First-principles data

Pd₂NiTh₃ in No. 63 by r2SCAN (remark: the magnetic order is undecided) -> net magnetic moment μ 0.08 μB per atom
CdLa₂O₂Se₂ in No. 137 by r2SCAN -> proportion of oxygen p states at the valence band edge 6 %